Simulation summary

a-SiO2 carrying 1.4 free OH nm⁻², ligand transfer O* + Hacnac → O-H* + acnac* (acnac = 4-iminopent-2-en-2-olate), which hands acnac to a top Si atom (originally bonded to 4 O), lateral cell area of 1.45 nm²
functional: r²SCAN+rVV10
remark: another Si also takes a fifth neighbour, which the equation doesn't show; one patch of a glass that a learned potential made; the site is in a strained three-membered ring; the surface is metastable, as it has a lower form
length of the new O-Si bond in the product: 1.65 Å
length of the new H-O bond in the product: 0.97 Å